Simulation summary

CsNa2BO3, (100) film, about 9 Å thick
functional: RPBE
ionization energy: 3.81 eV

α-PbF₂(0 1 0) slab (Pnma), 9.6 Å thick layer
functional: DFT (r2SCAN)
surface energy per unit area: 0.39 J/m2